AlH3(N(CH3)3) adsorbed on Al/Rh-terminated RhAl(110) precovered with 3.0 CH2CHCH2 per nm², 1.01 nm² cell | rev-vdW-DF2 | minimum bond length from adsorbed-species aluminum to surface rhodium 2.50 angstrom | shortest Al(adsorbate)–Al(surface) bond length 2.72 angstrom | minimum bond length from adsorbed-species hydrogen to surface rhodium 1.69 angstrom | Al-N bond length of the adsorbed species 2.09 angstrom | longest intra-adsorbate C-N bond length 1.49 angstrom | longest intra-adsorbate Al-H bond length 1.84 angstrom